Computed values

formula & space group & case & experimental value & method & remark & result \\
\hline
gas-phase reaction Li(NMe2) → LiH + MeN=CH2 & - & - & - & transition-state theory on ωB97M(2)//PBE0-D3(BJ) & not checked against measurements; the saddle lies below the separated products & log10 of the high-pressure rate constant in s⁻¹ (200 °C) 1.5; log10 of the high-pressure rate constant in s⁻¹ (300 °C) 4.3; log10 of the high-pressure rate constant in s⁻¹ (400 °C) 6.2 \\
Hf2Be17 & R-3m & r2SCAN structure & - & r²SCAN+SOC + Boltzmann transport with a constant mean free path & the same calculation in r2SCAN missed its lab check & apparent carrier density from the size of the mean Hall coefficient at 295 K 2.15 ×10²² cm⁻³; Hall mobility at 295 K per nm of mean free path 1.58 cm²/(V s) \\
gaseous SbH2(OEt)⁺ & - & doublet, cation of: ethoxodihydridoantimony & - & ωB97X-D3(BJ) & - & zero-point energy 2.293 eV \\
amorphous InGaZnO4 cooled from the melt at 3 K/ps & - & Zn atom (bonded to 4 O; 3.31 Å from the defect) at an O vacancy (charge +2; the missing O was bonded to 2 Ga and 1 Zn; nearest metals Ga at 1.9 Å, Zn at 1.9 Å, Ga at 2.0 Å, Zn at 3.2 Å and Zn at 3.3 Å) & - & LAK on r²SCAN geometries & such values missed their lab check; a learned potential made the glass & quadrupole coupling C_Q of ⁶⁷Zn 31.3 MHz \\
otherwise H-terminated Si(001)-(2×1) & - & reaction SiHCl3(g) → SiHCl2* + Cl* (dissociative adsorption) at the two atoms of one dimer (bare Si and bare Si), 2.36 nm² cell & - & transition-state theory on rev-vdW-DF2//r²SCAN+rVV10 & r2SCAN+rVV10 missed its lab check on barriers & log10 of the rate constant of crossing the barrier in s⁻¹ (from the adsorbed state, 800 °C) 10.9; log10 of the rate constant of crossing the barrier in s⁻¹ (from the adsorbed state, 1000 °C) 11.0 \\
polar orthorhombic HfO2 (space group Pca2_1) with 12.5% of the cations replaced by Gd and 12.5% by Nb & - & stress-free, one quasi-random Hf24Gd4Nb4O64 cell, single domain, axis 1 the long one and 3 along the polarization as counted from fluorite & - & DFT (LDA) & not checked against measurements & elastic constant C44 87 GPa; elastic constant C55 90 GPa; elastic constant C66 131 GPa \\
gas-phase reaction MgCp(OH) → MgCp + OH & - & - & - & a collision-limit estimate on ωB97M(2)//PBE0-D3(BJ) & not checked against measurements & log10 of an upper bound on the high-pressure rate constant in s⁻¹ (200 °C) -32.5; log10 of an upper bound on the high-pressure rate constant in s⁻¹ (300 °C) -24.0; log10 of an upper bound on the high-pressure rate constant in s⁻¹ (400 °C) -18.0 \\
I/NiSi(111) adlayer system with atomic I on the mixed Ni/Si termination & - & 1.16 nm² cell & - & rev-vdW-DF2 & - & work function (6.0 per nm²) 4.83 eV; mean Bader charge per adsorbate (6.0 per nm²) -0.33 e; work function (6.9 per nm²) 4.84 eV; mean Bader charge per adsorbate (6.9 per nm²) -0.31 e; work function (7.8 per nm²) 5.00 eV; mean Bader charge per adsorbate (7.8 per nm²) -0.29 e \\
F-terminated α-Al2O3(0001) (15.3 F/nm²) & - & ligand transfer F* + AlCl(CH3)2 → Cl* + AlF(CH3)2, which hands Cl to a top Al atom (originally bonded to 3 O and 3 F; already with 2 Cl in place of as many F), 1.37 nm² cell & - & RPBE//r²SCAN+rVV10 & not checked against measurements; a surface atom is also pulled from its site; the product has a lower form & reaction energy (from the separated reactants to the separated products) 0.27 eV; desorption energy of the gaseous product 0.78 eV \\
Ge & P63/mmc & C_Ge at the (0001) I3 (T2) stacking fault, charge 0 & - & r²SCAN (VASP) & - & relaxation volume (far from the fault) -26.4 Å³ \\
decomposition step of surface-bound cyclic C(CH2CH3)CH2CH2CH2CHCH to cyclic C(CH2CH3)CH2CH2CHCHCH plus adsorbed H on Mo(111) & - & - & - & harmonic transition-state theory on RPBE//rev-vdW-DF2 & - & log10 of the forward rate constant in s⁻¹ (200 °C) 11.2; log10 of the forward rate constant in s⁻¹ (300 °C) 11.5; log10 of the forward rate constant in s⁻¹ (400 °C) 11.7; log10 of the backward rate constant in s⁻¹ (300 °C, per site at unit coverages) 6.8 \\
gas-phase dissociative ionization e⁻ + AlH3(thf) → AlH2(thf)⁺ + H + 2 e⁻ & - & thf: tetrahydrofuran & - & B2GP-PLYP-D3(BJ)//ωB97X-D3(BJ) & not checked against measurements & thermochemical threshold energy at 0 K 8.55 eV \\
one added water molecule (whole or as two hydroxyls) in amorphous In-Ga-Zn oxide (In:Ga:Zn = 2:3:1) & - & mean over sites beside voids & - & DD-PBE0 & a learned potential made the glass; not checked against measurements, and a related check on crystals missed & energy as two hydroxyls less that as the whole molecule -0.60 eV \\
OH adsorbed on the nitrogen-terminated (10-11) face of epsilon-phase TaN & - & - & - & rev-vdW-DF2 & - & shortest bond from adsorbate O to surface Ta 2.09 Å; O-H bond length within the adsorbate 0.98 Å \\
beta-TiCl3 & - & - & TiCl3 (phase not stated): formation enthalpy -172.3 kcal/mol (298 K, reduction equilibria) & optB88-vdW//rev-vdW-DF2 & not checked against measurements; has imaginary modes; open d shells are described poorly without a U & energy of formation -1.88 eV/atom \\
vapor-phase GeCl3(NH2) splitting into neutral GeCl3 and NH2 fragments & - & - & - & r²SCAN-D4//ωB97X-D3(BJ) & not checked against measurements & bond dissociation energy at 0 K 3.29 eV \\
gas-phase reaction InMe2(OiPr) + NH3 → InMe2(NH2) + iPrOH & - & - & - & ωB97M-V//PBE0-D3(BJ) & not checked against measurements & reaction enthalpy at 298 K 25.3 kJ/mol; Gibbs energy of reaction at 298 K and 1 bar 17 kJ/mol; Gibbs energy of reaction at 500 K and 1 bar 9 kJ/mol; Gibbs energy of reaction at 700 K and 1 bar 1 kJ/mol \\
F-43m GaAs host with silicon incorporated at 1.56% of the gallium lattice positions (3.4×10²⁰ cm⁻³) & - & periodic array of neutral dopants, at the undoped r2SCAN lattice & - & DFT-r2SCAN & not checked against measurements & change from spin-orbit coupling in the Fermi level's depth in the band (undoped host with as many electrons in rigid bands) -0.001 eV \\
individual Hf atom on the (111) surface of Ni & - & - & - & RPBE & - & distance to the nearest Ni atom (at the easiest hop's saddle) 2.30 Å; height above the clean surface's outermost atom (at the easiest hop's saddle) 1.79 Å; Bader charge (at the easiest hop's saddle) 1.10 e; magnitude of its Hirshfeld spin moment (at the easiest hop's saddle) 0.20 μB \\
bare TiN(100) surface & - & reaction Ru(dmbd)(CO)3 → Ru(dmbd)(CO)2* + CO* (Ru(dmbd)(CO)3 = tricarbonyl(2,3-dimethylbutadiene)ruthenium) at a full inhibitor layer of 3-hexyne (bound by hexyne → C6H9* + ½ H2; 2.8 per nm²), 1.78 nm² cell & - & optB88-vdW//r²SCAN+rVV10 & not checked against measurements; an unconfirmed saddle & transition-state energy (relative to the separated reactants) 1.50 eV; shift of the transition-state energy by the inhibitor (inhibited less uninhibited surface, each at its best site) 2.34 eV \\
reaction Al(CH3CH(CH2)CH3)(dmap)* → Al(dmap)* + CH3CH(CH2)CH3* on Al/Ni-terminated NiAl(110) & - & dmap: 1-dimethylamino-2-propoxide & - & r²SCAN+rVV10//rev-vdW-DF2 & the same calculation in rev-vdW-DF2 missed its lab check & activation barrier from the adsorbed reactant 1.08 eV \\
gas-phase ligand exchange Cu(iPr-amd) + Al(CH3)2Cl → CuCl + Al(iPr-amd)(CH3)2 & - & iPr-amd: N,N'-diisopropylacetamidinate & - & transition-state theory with Eckart tunneling on r²SCAN-D4//ωB97X-D3(BJ) & not checked against measurements; in ωB97M-V at 300 °C it's limited by collisions, so only an upper bound; overstated, as the saddle lies below the reactants; the pair may be trapped as a complex & log10 of the rate constant in cm³ molecule⁻¹ s⁻¹ (100 °C, high-pressure limit) -9.6; log10 of the rate constant in cm³ molecule⁻¹ s⁻¹ (200 °C, high-pressure limit) -9.5; log10 of the rate constant in cm³ molecule⁻¹ s⁻¹ (300 °C, high-pressure limit) -9.5; log10 of the rate constant in cm³ molecule⁻¹ s⁻¹ (400 °C, high-pressure limit) -9.4 \\
gas-phase ion-pair formation e⁻ + SiF4(py) → SiF4⁻ + pyridine⁺ + e⁻ & - & py: pyridine & - & ωB97M-V//ωB97X-D3(BJ) & not checked against measurements & thermochemical threshold energy at 0 K 9.88 eV \\
amorphous SiO2 surface at a coverage of 4.1 OH per nm² & - & C atom (in C8H26N4Zr; bonded to 3 H and N; one of 8 alike) of reacted Zr(NMe2)4 (turned into C8H26N4Zr (with H2 from the slab, on O)), coverage 0.69 per nm² & - & HSE06 ΔSCF on r²SCAN+rVV10 geometries & not checked against measurements; one small patch, and a learned potential made the glass; the surface is metastable, as it has a lower form; other products may be lower & core-level C 1s binding-energy shift (relative to C bonded to 3 H and N in gaseous Zr(NMe2)4) 0.41 eV \\